Simulation summary

Ag2PbGeS4 (space group Ama2); r2SCAN; strongest IR peak position: 375 cm^-1; intensity of the strongest IR band: 310 km/mol; total intensity of the IR-active modes: 2802 km/mol; highest polar LO phonon frequency: 401 cm^-1